RPBE on r²SCAN geometries predicts that Nb on Ti's site in TiB2 in P6/mmm (rich limits set by the pure elements or spontaneous vacancies, ignoring other compounds) (remark: not checked against measurements; may not be converged with the cell's size) has a solution energy (Ti-rich, Nb from bulk Nb) of 0.70 eV and a solution energy (B-rich, Nb from bulk Nb) of -2.41 eV. PBEsol on r²SCAN geometries gives Mg replacing Zr in ZrN (zirconium mononitride) in Fm-3m (element-rich limits at μ_i = μ_i(pure element) or where a vacancy formation energy reaches zero, other compounds neglected) (remark: not checked against measurements) a solution energy (Zr-rich, Mg from bulk Mg) of 1.12 eV and a solution energy (N-rich, Mg from bulk Mg) of -1.86 eV. r2SCAN meta-GGA gives Os on Mo's site in MoSi2 in I4/mmm (rich limits set by the pure elements or spontaneous vacancies, ignoring other compounds) (remark: not checked against measurements; may not be converged with the cell's size) a solution energy (Mo-rich, Os from bulk Os) of 0.83 eV and a solution energy (Si-rich, Os from bulk Os) of -0.58 eV. r2SCAN meta-GGA predicts that Pd replacing Ta in TaN (tantalum mononitride) in P-62m (lowest-energy inequivalent site, rich limits bounded by the elemental phases or spontaneous vacancy formation, competing compounds not considered) (remark: not checked against measurements; may not be converged with the cell's size) has a solution energy (Ta-rich, Pd from bulk Pd) of 3.88 eV and a solution energy (N-rich, Pd from bulk Pd) of 1.18 eV. RPBE on r²SCAN geometries predicts that Zr on Al's site in AuAl2 in Fm-3m (rich limits set by the pure elements or spontaneous vacancies, ignoring other compounds) (remark: not checked against measurements) has a solution energy (Au-rich, Zr from bulk Zr) of -0.02 eV and a solution energy (Al-rich, Zr from bulk Zr) of 0.61 eV. optB86b-vdW on r²SCAN geometries gives Re replacing Ru in RuAl (ruthenium aluminide) in Pm-3m (remark: not checked against measurements) a solution energy (against bulk Re and bulk Ru) of 1.22 eV. PBEsol on rescaled r²SCAN geometries predicts that the bound N–vacancy pair, with the vacancy on the Ti site, in TiSi2 (titanium disilicide) in Cmcm (N adjacent to 3 Si and 1 Ti, including the cost of creating the Ti vacancy, relative to gas-phase N2 and pure titanium) (remark: not checked against measurements) has a solution energy (without zero-point energy) of 2.99 eV and a solution energy (with zero-point energy from r2SCAN) of 3.03 eV. optB86b-vdW on r²SCAN geometries predicts that Bi replacing vanadium in V2N (divanadium nitride) in P-31m (remark: not checked against measurements) has a solution energy (against bulk Bi and bulk V) of 6.47 eV.